Computed values

r²SCAN run on Ca₄Cu₃In [Pmm2, no. 25] finished: real part of the dielectric constant at a wavelength of 633 nm = -10, imaginary permittivity ε″ at 633 nm = 8.9
r²SCAN run on Ca₂MgRh₅Si₂ [P4/mbm, no. 127] finished: real part of the dielectric constant at a wavelength of 633 nm = -4.7, imaginary permittivity ε″ at 633 nm = 17
r²SCAN run on Au₃La₆N₂ [I4/mmm, no. 139] finished: real part of the dielectric constant at a wavelength of 633 nm = -3.7, imaginary permittivity ε″ at 633 nm = 9.0
r²SCAN run on Ba₂CuIn₇ [P4̄m2, no. 115] finished: real part of the dielectric constant at a wavelength of 633 nm = -4.3, imaginary permittivity ε″ at 633 nm = 22
r²SCAN run on P₄S₃Sc₈ [C2/m, no. 12] finished: real part of the dielectric constant at a wavelength of 633 nm = 2.9, imaginary permittivity ε″ at 633 nm = 5.1
r²SCAN run on CaIn₁₂La₃ [P4/mmm, no. 123] finished: real part of the dielectric constant at a wavelength of 633 nm = -22, imaginary permittivity ε″ at 633 nm = 22
r²SCAN run on Al₈Hf₃Sc [R3m, no. 160] finished: real part of the dielectric constant at a wavelength of 633 nm = 5.9, imaginary permittivity ε″ at 633 nm = 34
r²SCAN run on GaHoPt [Pnma, no. 62] finished: real part of the dielectric constant at a wavelength of 633 nm = -2.1, imaginary permittivity ε″ at 633 nm = 13
r²SCAN run on Ca3Rh4Sn4 [I-43m] finished: real part of the dielectric constant at a wavelength of 633 nm = 0.65, imaginary permittivity ε″ at 633 nm = 14
r²SCAN run on Pd3In2Ga2 [Immm] finished: real part of the dielectric constant at a wavelength of 633 nm = -5.0, imaginary permittivity ε″ at 633 nm = 21
r²SCAN run on Pd2CuIn [I4/mmm] finished: real part of the dielectric constant at a wavelength of 633 nm = -5.8, imaginary permittivity ε″ at 633 nm = 14
r²SCAN run on Co₂Sc₃Zr [Pmc2₁, no. 26] finished: real part of the dielectric constant at a wavelength of 633 nm = 2.9, imaginary permittivity ε″ at 633 nm = 21
r²SCAN run on Ni₃Pt₄Sb [I4/mmm, no. 139] finished: real part of the dielectric constant at a wavelength of 633 nm = -5.7, imaginary permittivity ε″ at 633 nm = 27
r²SCAN run on CuGeLa₂N [P2₁/m, no. 11] finished: real part of the dielectric constant at a wavelength of 633 nm = 6.3, imaginary permittivity ε″ at 633 nm = 9.9
r²SCAN run on tetragonal Si₂Y finished: real part of the dielectric constant at a wavelength of 633 nm = -12, imaginary permittivity ε″ at 633 nm = 21
r²SCAN run on Au₂In₅Sr [Immm, no. 71] finished: real part of the dielectric constant at a wavelength of 633 nm = -18, imaginary permittivity ε″ at 633 nm = 29
r²SCAN run on Ge₃Rh₅ [Pbam, no. 55] finished: real part of the dielectric constant at a wavelength of 633 nm = -0.05, imaginary permittivity ε″ at 633 nm = 27
r²SCAN run on Cu₄NiPd [P4/mmm, no. 123] finished: real part of the dielectric constant at a wavelength of 633 nm = -11, imaginary permittivity ε″ at 633 nm = 19
r²SCAN run on AuLa₆Zn₅ [Immm, no. 71] finished: real part of the dielectric constant at a wavelength of 633 nm = -3.8, imaginary permittivity ε″ at 633 nm = 21
r²SCAN run on NbRu₃Ta₂ [P4/mmm, no. 123] finished: real part of the dielectric constant at a wavelength of 633 nm = 7.6, imaginary permittivity ε″ at 633 nm = 26
r²SCAN run on Co₄GaGeTi₂ [R3̄m, no. 166] finished: real part of the dielectric constant at a wavelength of 633 nm = 28, imaginary permittivity ε″ at 633 nm = 13
r²SCAN run on AsLa₂Pt₈ [Amm2, no. 38] finished: real part of the dielectric constant at a wavelength of 633 nm = -4.7, imaginary permittivity ε″ at 633 nm = 23
r²SCAN run on YbCmO₄ [R3̄m, no. 166] finished: real part of the dielectric constant at a wavelength of 633 nm = 3.1, imaginary permittivity ε″ at 633 nm = 4.3
r²SCAN run on NaAlGe [P4/nmm] finished: real part of the dielectric constant at a wavelength of 633 nm = 19, imaginary permittivity ε″ at 633 nm = 2.9